compound & case & functional & remark & stable charge with the Fermi level at the VBM of GaAs [e] & stable charge with the Fermi level at the CBM of GaAs [e] \\
\hline
interstitial O close to the interface of Al$_{2}$O$_{3}$ on the Ga-terminated (001) surface of GaAs & 8.1 Å into the GaAs from interface 2, the lower cation-terminated (001) face of GaAs against Al2O3, bonded to 1 As + 1 Ga at charge 0, bonded to 4 Ga at charge -2 & TASK & one site in one model; shallow levels aren't counted & 0.00 & -2 \\
interstitial H near the HfO$_{2}$/GaAs(110) interface & 5.4 Å into the amorphous HfO2 from interface 1, the upper (110) face of GaAs against HfO2, bonded to 1 O at charge +1, bonded to 2 Hf at charge -1 & HSE & one site in one model; shallow levels aren't counted & 1 & -1 \\